DFT results

Task: estimate the PBEsol ΔSCF on r2SCAN geometries result for a vacant copper site complexed with a chlorine-on-oxygen substitution in cuprite (copper(I) oxide) (charge 0, atom: Cu with 1 O at 1.85 Å and 1 Cl at 2.15 Å, 2.1 Å from the defect) (remark: such values missed their lab check, which had only other elements).
Answer: Cu 2p core-level shift relative to the perfect crystal 0.44 eV

Q: What does HSE06 ΔSCF on r2SCAN geometries give for Cu on Ga's site in wurtzite GaN (P63mc) (charge -2, atom: Cu with 4 N at 2.03 to 2.08 Å, part of the defect) (remark: such values missed their lab check, which had only other elements)?
A: The Cu 2p binding energy minus that of interstitial copper in charge state +1 is -4.40 eV.

Task: estimate the HSE06 ΔSCF on r2SCAN geometries result for Ba on Hf's site next to interstitial Cu in monoclinic HfO2 (P21/c) (charge -3, atom: Cu with 3 O at 1.94 to 2.47 Å and 4 Hf at 2.57 to 2.78 Å, part of the defect) (remark: such values missed their lab check, which had only other elements).
Answer: ΔE$_{B}$(Cu 2p) relative to Cu_Hf (q = -3) 2.05 eV